First-principles data

| crystal | theory | remark | interlayer binding energy [meV/Å²] | interlayer separation [angstrom] | interfacial dipole [eV] |
|---|---|---|---|---|---|
| monolayer SnS$_2$ stacked on monolayer SiH | r2SCAN+rVV10 | unreliable, as it has next to no gap | 8.05 | 2.77 | 0.0149 |
| MoTeS on ZrSe2 | r2SCAN+rVV10 | - | 15.7 | 3.34 | 0.00766 |
| monolayer Bi$_2$Te$_3$ stacked on monolayer antimonene | r2SCAN+rVV10 | unreliable, as it has next to no gap | 13.4 | 3.58 | 0.0424 |
| monolayer SnSe$_2$ stacked on monolayer PtTeSe | r2SCAN+rVV10 | - | 14.0 | 3.40 | -0.0867 |
| monolayer MoSeS stacked on monolayer PtTeS | r2SCAN+rVV10 | - | 16.5 | 3.28 | -0.110 |
| BiTeCl on GaSe | r2SCAN+rVV10 | - | 10.3 | 3.41 | 0.0286 |
| ZrSSe on MoS2 | r2SCAN+rVV10 | - | 15.7 | 3.40 | -0.00465 |
| monolayer WS$_2$ stacked on monolayer PtSe$_2$ | r2SCAN+rVV10 | - | 16.0 | 3.45 | -0.0119 |
| Bi2Se3 on GeH | r2SCAN+rVV10 | unreliable, as it has next to no gap | 8.64 | 2.66 | 0.00900 |